Simulation summary

Crystal, Symmetry, System, Functional, Remark, Result
LuMnSi, Pnma, -, DFT-r2SCAN, -, net spin moment 0.00 μB per atom
FeSb3O6, P2_1/c, -, r2SCAN+U+rVV10, -, atomic volume 14.6 Å^3/atom
CrMnAsF, Pmmn, -, r2SCAN+rVV10, -, atomic volume 16.5 Å^3/atom
Na2OsF7, Fd-3m, -, r2SCAN+rVV10, -, atomic volume 12.7 Å^3/atom
Ni2P2O7, Fdd2, -, r2SCAN+U, -, "maximum local magnetic moment 1.72 μ_B; magnetic polarization J 0.00 T; lowest energy among non-FM spin configurations, referenced to FM -1 meV per magnetic atom"
AlTiSe3, P2_1/m, -, r2SCAN+rVV10, the magnetic order is undecided, "maximum local magnetic moment 0.77 μ_B; magnetic polarization J 0.05 T; absolute DOS spin polarization at E_F 58 %; lowest energy among non-FM spin configurations, referenced to FM 0.0 meV per magnetic atom"
Co2Hf2NbN5, P-3m1, -, DFT-r2SCAN, -, atomic volume 12.7 Å^3/atom
MnFe2Sb3, P6_3/mcm, -, DFT-r2SCAN, -, E_form 0.02 eV atom⁻¹
CsMgAlF6, Imma, -, G0W0 from r2SCAN, -, "calculated minimum direct gap minus fundamental gap from G0W0, excluding exciton binding 0.17 eV"
InOF, Fddd, -, DFT-r2SCAN, -, bulk elastic modulus 159 GPa
HfInBiSe, Cm, -, r2SCAN+rVV10, -, E_form -0.66 eV atom⁻¹
ThGeO4, I41/a, -, DFT-r2SCAN, -, net spin moment 0.00 μB per atom
InBS3, C2/c, -, r2SCAN+rVV10, -, volumetric mass density 3.83 g/cm^3; formation energy with respect to competing phases 34 meV per atom; atomization energy per atom 4.23 eV atom⁻¹
Nb4Ge3, I-43d, -, DFT-r2SCAN, -, net spin moment 0.00 μB per atom
ZnMnO2, P3m1, -, r2SCAN+U, -, E_form -1.83 eV atom⁻¹
BaSb2Te4, Pnma, spin-restricted, HSEsol, -, calculated E_gap 0.50 eV